1. C_O + H near the interface of amorphous SiO2 on amorphous InGaZnO4, 2.5 Å into the amorphous InGaZnO4 from interface 2: HSE (remark: one site in one model; includes a wider rearrangement of the stack; an unsure charge correction; the passivant doesn't stay bonded at the defect; not checked against measurements) binding energy (positive if bound) relative to interstitial H 6.0 Å into the amorphous InGaZnO4 (Fermi level at the VBM of amorphous InGaZnO4) 0.15 eV, binding energy (positive if bound) relative to interstitial H 6.0 Å into the amorphous InGaZnO4 (Fermi level at mid-gap of amorphous InGaZnO4) 0.15 eV